* PaNSe (P4/nmm): r2SCAN+rVV10 magnetic moment 0.00 μB/atom
* trigonal anhydrous potassium alum (P-3, #147): DFT-r2SCAN ε_inf 2.36, lowest zone-center optical phonon frequency 100 cm-1, highest zone-centre vibrational frequency including the LO shift 1304 cm-1, lowest IR-active phonon frequency 100 cm-1, static birefringence Δn(0) 0.090
* hexagonal nickel monohydride (P6_3mc, #186): DFT-r2SCAN magnetic moment 0.00 μB/atom
* tetragonal Mo4Ta (I4/mmm, #139): DFT-r2SCAN formation enthalpy -0.12 eV/atom
* tetragonal Al4Ba (I4/mmm, #139): r2SCAN+rVV10 theoretical energy band gap 0.00 eV
* antifluorite rubidium(I) oxide (Fm-3m, #225): DFT-r2SCAN highest hole effective mass in any crystal direction 4.33 m0, splitting between the top two valence bands at the VBM 0.00 eV, minimum energy separation to the next conduction band for states near the CBM 3.09 eV, smallest energy separation to the next band among states near the valence band maximum 0.00 eV
* tetragonal NiSiP2 (P-4m2, #115): DFT-r2SCAN formation enthalpy -0.32 eV/atom
* rhombohedral YCF2 (R-3m, #166): r2SCAN+D4 V/N 12.8 Å3/atom